Computed values

r²SCAN with HSE06 band edges gives Al on Mg's site in MgHfN2 (space group I41/amd) (in the growth that favours it most) a defect formation energy with E$_{F}$ halfway between the VBM and CBM of -0.02 eV.
r²SCAN with HSE06 band edges gives an oxygen self-interstitial in BaTi$_{2}$O$_{5}$ (barium dititanate) (space group Pnma, no. 62) (in the growth that favours it most) a defect formation energy with E$_{F}$ halfway between the VBM and CBM of 1.96 eV.
r²SCAN with HSE06 band edges gives Mg on Li's site in Li2TaNbO6 (space group R3) (site 3a at 0 0 0.5, in the growth that favours it most) (remark: further charges may be stable) a defect formation energy with E$_{F}$ halfway between the VBM and CBM of -1.34 eV.
r²SCAN+rVV10 with HSE06 band edges predicts that Se vacancy in AgAlSiSe4 (space group I-4) (in the growth that favours it most) has a defect formation energy with E$_{F}$ halfway between the VBM and CBM of 1.73 eV.
r²SCAN+rVV10 with HSE06 band edges gives N vacancy in C20H44Li2N4 (space group P-1) (site 2i at 0.11 0.59 0.21, in equilibrium with the phases into which the crystal would decompose) (remark: further charges may be stable) a defect formation energy with E$_{F}$ halfway between the VBM and CBM of 1.85 eV.
r²SCAN with HSE06 band edges predicts that interstitial Rh in Ba4RhSbO8 (space group Cmmm) (in the growth that favours it most) (remark: further charges may be stable) has a defect formation energy with E$_{F}$ halfway between the VBM and CBM of 4.43 eV.
r²SCAN with HSE06 band edges predicts that a copper monovacancy in Cu$_{3}$PSe$_{3}$S (space group Cm, no. 8) (site 2a at 0 0 0, in the growth that favours it most) has a defect formation energy with E$_{F}$ halfway between the VBM and CBM of -0.30 eV.
r²SCAN+rVV10 with HSE06 band edges predicts that O on N's site in Mg(NH3)2Cl2 (space group C2/m) (in equilibrium with the phases into which the crystal would decompose) (remark: The perfect crystal gains by a distortion that a defect or a carrier set off in another calculation, so it is probably unstable at 0 K, and these numbers are for the undistorted form) has a defect formation energy with E$_{F}$ halfway between the VBM and CBM of 2.31 eV.